DFT results

compound  case  method  d_TS(Al-O), breaking bond [Å]  imaginary frequency of the transition state (magnitude, rigid slab) [1/cm]  net charge on the adsorbate at the saddle point (Bader partitioning) [e]  ZPE correction to E_a,fwd [eV]
reaction Al(acac)I* → AlI* + acac* on Al-terminated NiAl(100)  acac: acetylacetonate  rev-vdW-DF2  2.61  26  -2.80  0.00